Simulation summary

DFT-r2SCAN gives a complex of a vacancy on the Te sublattice and an interstitial H atom (V_Te–H_i) in zinc blende ZnTe (charge +1, C2v symmetry, local vibrational mode: the 2nd highest of 4 found about its light atoms, a bend or wag of H across its bonds to Zn and Zn) an isotope shift of the harmonic wavenumber (D in place of the defect's H) of -210.1 cm-1 and a harmonic H/D wavenumber ratio (D in place of the defect's H) of 1.404. LAK on r2SCAN geometries gives an O atom (bonded to 1 In and 3 Zn; 2.85 Å from the defect) at an O vacancy holding two H (charge 0; as two H on metals; the missing O was bonded to 1 In and 3 Zn; nearest metals Zn at 1.8 Å, In at 1.8 Å, Zn at 2.2 Å, Zn at 2.7 Å and In at 3.2 Å) in In-Zn-O in the amorphous phase (In:Zn at. ratio 1:2) (remark: such values missed their lab check; a learned potential made the glass) a quadrupole coupling C_Q of ¹⁷O of 2.31 MHz. HSE06-D3(BJ)//r2SCAN+rVV10 gives the reaction SiH2Cl2(g) → SiH2Cl* + Cl* (dissociative adsorption; SiH2Cl goes to the In adatom and Cl to the In rest atom) at an adatom and the nearest rest atom (bare In and bare In) on InN(0001)-(2×2)-In_ad, clean surface (slab model with a 1.30 nm² lateral cell) (remark: not checked against measurements; its electronic state is in doubt; the path was followed in a higher electronic state) a reaction energy (from the separated reactants to the product) of -2.12 eV. PBEsol on r2SCAN geometries gives an La atom occupying an Ti site in amorphous TiB2 (mean across local environments, one per site) (remark: not checked against measurements; a learned potential made the glass; sites were chosen for an easy hop of the host's atom) a barrier to hop into a neighbouring Ti vacancy of 0.83 eV. rev-vdW-DF2 predicts that the reaction Ti(CH3)2Cp2* + H* → Ti(CH3)2(Cp)* + CpH* on Si-terminated C54-TiSi2(111) precovered with 13.2 H per nm² (slab area 1.82 × 10⁻¹⁴ cm² per cell) (remark: this method missed its lab check on clean surfaces' barriers; the layer has a lower arrangement that the search missed; the surface itself rearranges; the layer rearranges into a lower form than its reference; the search may have missed a lower arrangement of the layer; may include a further rebuilding of the surface; only an estimate, as no saddle converged; the clean surface's cell may differ in width; the clean surface's value is doubtful) has an energy of the transition state less that on the clean surface, both relative to the gas of -0.33 eV. DFT-r2SCAN predicts that a free-standing 0.67 nm thick (101) film of Os2Al3 [I4/mmm] (11 atomic layers, both faces Al-terminated and cut 0.59 Å above the next Al layer, 300 K, current along [1-1-1]) (remark: not checked against measurements) has a ballistic conductance per width of 3.58 G₀/nm, a ballistic conductance per cross-sectional area of 0.415 ×10¹⁵ S/m², a ratio to the bulk's ballistic conductance per area of 1.38 and a ratio to the bulk's conductivity (at the same constant relaxation time) of 1.30. harmonic transition-state theory on optB88-vdW//rev-vdW-DF2 gives the bond-breaking step RhCl(PF3)2* → Rh(PF3)2* + Cl* on aluminum-precovered rhodium (211), 5.6 Al nm⁻² (slab area 1.78 × 10⁻¹⁴ cm² per cell) (remark: the same calculation in rev-vdW-DF2 missed its lab check on clean surfaces' barriers; may be too fast, as any rise to the separated fragments isn't counted) a log10 of the reaction probability per collision from the gas (300 °C) of 0.0. r2SCAN+rVV10 gives a lone Ru adatom on 1.5% biaxially compressed Au(111) (remark: not checked against measurements) a hopping diffusion barrier in the easiest direction of 0.053 eV. DFT-PBEsol predicts that the Bi_5 cluster on a 1T-SnS2 monolayer (most stable structure located, not reacted with the substrate) (remark: the same calculation in r2SCAN+rVV10 missed its lab check; the intact adatom is only metastable) has a binding energy per atom against isolated adatoms (positive if bound) of 1.13 eV and an energy to detach one atom as an isolated adatom of 1.33 eV. ωB97M-V/C-PCM//B3LYP-D4 gives the aqueous cleavage of the Ge-Si bond of Ge(SiH3)2(OH)-SiH3 (a cluster model of SiGe) by NH2O⁻ (3 further explicit waters, etchant at 1 mol/L, associative path) (remark: this method missed its lab check; the change with temperature is unreliable; ωB97M-V's barriers for Ge and SiGe are far above those from measured etch rates) a log10 of the Eyring rate per bond in s⁻¹ (80 °C, 1 mol/L of etchant) of 0.1. HSE06 on r2SCAN geometries predicts that an O atom (bonded to 1 In and 3 Zn; 3.01 Å from the defect) at an O vacancy (charge +2; the missing O was bonded to 2 In and 1 Zn; nearest metals In at 2.4 Å, In at 2.4 Å, Zn at 2.7 Å, Zn at 3.0 Å and Zn at 3.4 Å) in In-Zn-O in the amorphous phase (In:Zn at. ratio 1:3) (remark: such values missed their lab check; a learned potential made the glass) has a quadrupole coupling C_Q of ¹⁷O of 2.47 MHz. DFT-HSE06 gives Hf at the Ga position (Hf_Ga) in zinc blende GaP [F-43m, No. 216] (lowest formation energy configuration for each q) (remark: not checked against measurements) a relaxation volume (charge 0) of 11.6 Å³, a slope of the formation energy with tensile biaxial strain in the (001) plane (charge 0, minimum over orientations) of -91 meV/%, a slope of the formation energy with tensile biaxial strain in the (001) plane (charge 0, maximum over orientations) of -37 meV/%, a slope of the formation energy with tensile strain under uniaxial stress along [110] (charge 0, minimum over orientations) of -44 meV/% and a slope of the formation energy with tensile strain under uniaxial stress along [110] (charge 0, maximum over orientations) of -18 meV/%. DD-RSH-CAM gives Ni at the Zn position (Ni_Zn) in sphalerite (ZnS) (remark: this method missed its lab check on levels) a zero phonon line (hole capture at charge -1) of 3.89 eV, a relaxation energy (hole capture at charge -1) of 0.27 eV, a mean phonon energy (hole capture at charge -1) of 30 meV, a lower bound on the Huang Rhys factor (hole capture at charge -1) of 9.1, a classical barrier to nonradiative capture (hole capture at charge -1) of 12.00 eV and an emission peak if radiative (hole capture at charge -1) of 3.62 eV. PBEsol ΔSCF on r2SCAN+rVV10 geometries predicts that an N atom (bonded to 3 F, and to Hf of the surface) of intact adsorbed NF3 on (001) facet of monoclinic-phase HfO2, fluorinated to 7.6 bridging F per nm² (adsorbate coverage of 0.95 per nm²) (remark: not checked against measurements; one of several forms of this termination; the surface is metastable, as it has a lower form; at best metastable, as a reacted form is lower; less sure, as electrons probably drifted into a level that the hole pulls down) has a core-level N 1s binding-energy shift (relative to N bonded to 3 F in gaseous NF3) of -0.67 eV. BEEF-vdW on rev-vdW-DF2 geometries gives an ordered monolayer of the amine C6H7N (R-NH2 → RNH2*, R = phenyl) on bare Pt(111) substrate (coverage 5 molecules nm⁻², 2 per surface cell) (remark: not checked against measurements; not every molecule is bonded to the surface) a reaction energy per molecule (from the uncoated surface and the gas, negative if favourable) of -0.53 eV. DFT-r2SCAN gives copper on the zinc sublattice at the Zn-core 30° Shockley partial dislocation in ZnSe [F-43m, No. 216] (Burgers vector 1/6⟨112⟩, line along ⟨110⟩, glide plane (111), core structure: glide set, unreconstructed, one defect per 16.0 Å of line) a distance from Cu to its nearest atom (at the core, charge -1) of 2.32 Å, a Löwdin charge of Cu (at the core, charge -1) of 0.58 e, a distance of its best site from the core's centre (charge -1) of 0.2 Å and an excess Voronoi volume of its best site in the clean core (charge -1) of 14.5 %.